First-principles data

When the elementary step Ta(CH₃)₂(NH)Cl₂(ad) → Ta(CH₃)(NH)Cl₂(ad) + CH₃(ad) on ε-TaN(101̄1) terminated by N atoms is calculated with harmonic transition-state theory on RPBE//rev-vdW-DF2, the log10 k_fwd (s⁻¹) at 200 °C is 5.3, the log10 k_fwd (s⁻¹) at 300 °C is 6.7 and the log10 k_fwd (s⁻¹) at 400 °C is 7.7.
We ran r²SCAN+rVV10 on the band of the antisymmetric Mo-O stretch of O bonded to In and Mo (one mode per cell) at the reacting site after the step MoO2Cl2 → MoO2Cl* + Cl* on pristine InAs(110) (1.6 nm² cell) (remark: not checked against measurements; the product may have lower forms) and found that its per-cell infrared absorption intensity for light polarized normal to the surface is 0.0 km/mol.
We ran r²SCAN on an O atom (bonded to 1 Ga and 2 Zn; 3.77 Å from the defect) at interstitial H (charge +1; as a hydroxyl; nearest metals Ga at 2.4 Å, Zn at 2.4 Å, Zn at 2.5 Å, Ga at 2.6 Å and Zn at 2.7 Å) in gallium zinc oxide (amorphous, 1 Ga per 5 Zn) (remark: not checked against measurements; a learned potential made the glass; without the cell's charged background, about 0.2 eV higher per unit of positive charge; with the core hole its sign may differ) and found that its initial-state ΔBE(O 1s) vs. the O mean in the defect-free film is -0.12 eV and its ΔEB(O 1s, initial state) with respect to the same site in the defect-free cell is 0.11 eV.
We ran r²SCAN ΔSCF on r²SCAN+rVV10 geometries on a C atom (in C4H12NSi; bonded to 3 H and C; one of 2 alike) of the adsorbed product of the step O-H* + SiH2(NEt2)2 → O-SiH2(NEt2)* + HNEt2 on hydroxylated (001) face of anatase-phase TiO₂ bearing 4.7 terminal OH groups per square nanometer (coverage 0.78 per nm²) (remark: not checked against measurements; the real surface's full reconstruction is left out; the product may have lower forms) and found that its C 1s core-level shift (CLS) relative to C bonded to 3 H and C in gas-phase SiH2(NEt2)2 is -0.38 eV, its initial-state part of the C 1s shift (relative to C bonded to 3 H and C in gaseous SiH2(NEt2)2) is 0.34 eV and its final-state (screening) part of the C 1s shift (relative to C bonded to 3 H and C in gaseous SiH2(NEt2)2) is -0.72 eV.
When HCOOH(ads) → HCOO(ads) + H(ads) on the Ir(100) surface is calculated with harmonic transition-state theory on rev-vdW-DF2 (remark: this method missed its lab check on barriers), the log10 k_fwd (s⁻¹) at 200 °C is 10.6, the log10 k_fwd (s⁻¹) at 300 °C is 11.0, the log10 k_fwd (s⁻¹) at 400 °C is 11.3, the common logarithm of the rate constant of the back reaction in s⁻¹ per site, at 300 °C and unit coverages is 4.0 and the log10 of the reactive sticking coefficient at 300 °C is 0.0.
We ran r²SCAN+rVV10 on a wurtzite-phase Al₀.₆₇Sc₀.₃₃N (0001) layer between two grounded Ti-terminated TiN (111) contacts (8 cation planes thick, ordered alloy with zigzag chains of the rarer cation, rock-salt TiN strained to fit the film, abrupt single-domain model, with Pt in place of the metal of the electrode's first plane at its top interface, polarized toward the top interface, planes counted from the interface that the polarization points away from) (remark: not checked against measurements; the electrode is strained by up to 5.6%; an electrode reconstructed) and found that its average cation Bader charge in cation layer 7 is 2.23 e and its average cation Bader charge in cation layer 8 is 2.17 e.
We ran B3LYP-D4/C-PCM on the fourth transition state in the aqueous cleavage of the Si-N bond of SiF3-NHSi(OH)3 (a cluster model of silicon nitride) by water (helped by H3PO4) (3 further explicit waters, etchant at 1 mol/L, associative path; at this point: H transfer) and found that its internuclear distance of the scissile Si–N bond to the leaving group is 1.978 angstrom and its imaginary frequency magnitude is 498 cm-1.
When a Zn atom (with a share of the trapped electrons; neighbours O at 1.89, 2.02 and 2.09 Å; nearest metal In at 2.63 Å; 2.06 Å from the defect) at an O vacancy with one H 2.0 Å away (charge -1; as H on metal; the missing O was bonded to 1 In and 3 Zn; the metals nearest to the vacant site are In at 1.6 Å, Zn at 1.9 Å, Zn at 2.1 Å, Zn at 2.6 Å and Zn at 3.3 Å) in indium zinc oxide (amorphous, 1 In per 1 Zn) is calculated with LAK on r²SCAN geometries (remark: such values missed their lab check; a learned potential made the glass; it may ionize in a larger cell; metals trap two of the electrons, and in HSE06 such forms are almost never as stable as charge +1), the zinc-67 quadrupolar coupling C_Q is -22.9 MHz and the electric field gradient asymmetry parameter is 0.29.
When substitutional Nb on the Hf site paired with the O vacancy in monoclinic HfO₂ [P2₁/c] (charge +2, spin 1/2, on the O site with 3 Hf at a mean 2.08 Å, about C1 symmetry, nucleus: Hf with 6 O at 2.02 to 2.21 Å, 3.47 Å from the atom with the most spin) is calculated with PBEsol on HSE06 geometries (remark: hardly checked against measurements for such a metal; the isotropic part lacks core polarization), the ¹⁷⁷Hf isotropic hyperfine parameter a_iso is 37.6 MHz and the ¹⁷⁷Hf anisotropic hyperfine parameter b (A∥ = a + 2b) is 6.73 MHz.
When a Mg interstitial defect in C [Fd3̄m] (charge -2, no free-carrier scattering) is calculated with r²SCAN + T-matrix and Boltzmann transport (remark: this method missed its lab check on dopants that give free carriers), the critical defect density nc for a 10% loss of lattice thermal conductivity (LTC) at room temperature is 9.1e+17 per cm³ and the critical defect density nc for a 50% loss of lattice thermal conductivity (LTC) at room temperature is 1.2e+19 per cm³.
We ran RPBE//rev-vdW-DF2 on Si2H6 adsorbed on Si-terminated tetragonal WSi2(112) precovered with 4.8 CH3 per nm² (1.24 nm² cell) (remark: the same calculation in rev-vdW-DF2 missed its lab check on clean surfaces) and found that its binding energy to the surface (negative if bound) is 0.18 eV and its shift in adsorption energy vs. the clean surface (positive if weaker) is -0.03 eV.
When F_C at the Si core of the vacancy-type Frank partial in SiC [P6₃mc] (4H polytype, Burgers vector 1/4[0001], line along ⟨11-20⟩, fault plane (0001), lowest core structure found, one defect per 12.3 Å of line) is calculated with HSE06 on r²SCAN geometries (remark: not checked against measurements), the (0/-1) transition level above the bulk valence band maximum for the defect in bulk material is 3.02 eV.